Computed values

Formula, System, Method, Remark, Result
gas-phase reaction PdI2 → PdI + I, -, CCSD(T)//PBE0-D3(BJ), not checked against measurements, bond dissociation enthalpy (BDE) at 298 K 182.5 kJ mol⁻¹
the gas-phase reaction SeMe(iBu) → SeMe + iBu, -, ωB97M(2)//PBE0-D3(BJ), -, bond dissociation enthalpy (BDE) at 298 K 266.7 kJ mol⁻¹
gas-phase reaction GeH3Me → GeH3 + Me, -, ωB97M-V//PBE0-D3(BJ), -, bond dissociation enthalpy (BDE) at 298 K 325.5 kJ mol⁻¹; reaction free energy at 298 K and 1 bar 279 kJ mol⁻¹; reaction free energy at 500 K and 1 bar 247 kJ mol⁻¹; reaction free energy at 700 K and 1 bar 216 kJ mol⁻¹
the gas-phase reaction Pt(iPr-amd)2 → Pt(iPr-amd) + iPr-amd, "iPr-amd: N,N'-diisopropylacetamidinato", r2SCAN-D4//PBE0-D3(BJ), not checked against measurements, bond dissociation enthalpy (BDE) at 298 K 428.7 kJ mol⁻¹
the gas-phase reaction AlMeCl2(PMe3) → AlMeCl2 + PMe3, -, r2SCAN-D4//PBE0-D3(BJ), this method missed its lab check, bond dissociation enthalpy (BDE) at 298 K 131.1 kJ mol⁻¹
gas-phase reaction GeH3(SiH3) → GeH3 + SiH3, -, ωB97M(2)//PBE0-D3(BJ), -, bond dissociation enthalpy (BDE) at 298 K 308.2 kJ mol⁻¹
gas-phase reaction PtCl2(tmeda) → PtCl2 + tmeda, tmeda: tetramethylethylenediamine, ωB97M(2)//PBE0-D3(BJ), not checked against measurements; spin-orbit coupling is treated only roughly, bond dissociation enthalpy (BDE) at 298 K 347.8 kJ mol⁻¹
gas-phase reaction GaHCl2 → GaHCl + Cl, -, CCSD(T)//PBE0-D3(BJ), not checked against measurements, bond dissociation enthalpy (BDE) at 298 K 423.0 kJ mol⁻¹
gas-phase reaction Be(OMe)2 → Be(OMe) + OMe, -, r2SCAN-D4//PBE0-D3(BJ), not checked against measurements, bond dissociation enthalpy (BDE) at 298 K 472.5 kJ mol⁻¹
the gas-phase reaction Mo(MeCp)(CO)2(NO) → Mo(MeCp)(CO)2 + NO, -, CCSD(T)//PBE0-D3(BJ), not checked against measurements; a ground state's spin is unsure, bond dissociation enthalpy (BDE) at 298 K 350.3 kJ mol⁻¹
gas-phase reaction FeCpMe(CO)2 → FeMe(CO)2 + Cp, -, ωB97M-V//PBE0-D3(BJ), "not checked against measurements; unsure, as CCSD(T) disagrees; a ground state's spin is unsure", bond dissociation enthalpy (BDE) at 298 K 341.8 kJ mol⁻¹; reaction free energy at 298 K and 1 bar 264 kJ mol⁻¹; reaction free energy at 500 K and 1 bar 213 kJ mol⁻¹; reaction free energy at 700 K and 1 bar 162 kJ mol⁻¹
gas-phase reaction SiH2I2 → SiH2I + I, -, PBE0-D3(BJ), -, bond dissociation enthalpy (BDE) at 298 K 292.8 kJ mol⁻¹; entropy of reaction at 298 K and 1 bar 137 J/(mol K)
the gas-phase reaction SiH3(OH) → SiH3 + OH, -, CCSD(T)//PBE0-D3(BJ), not checked against measurements, bond dissociation enthalpy (BDE) at 298 K 511.7 kJ mol⁻¹
the gas-phase reaction AsH2(NCO) → AsH2 + NCO, -, CCSD(T)//PBE0-D3(BJ), not checked against measurements, bond dissociation enthalpy (BDE) at 298 K 304.5 kJ mol⁻¹
gas-phase reaction Ta(vinyl)F4 → TaF4 + vinyl, -, r2SCAN-D4//PBE0-D3(BJ), not checked against measurements, bond dissociation enthalpy (BDE) at 298 K 311.8 kJ mol⁻¹
gas-phase reaction GeH3(NCO) → GeH3 + NCO, -, PBE0-D3(BJ), not checked against measurements, bond dissociation enthalpy (BDE) at 298 K 400.5 kJ mol⁻¹; entropy of reaction at 298 K and 1 bar 143 J/(mol K)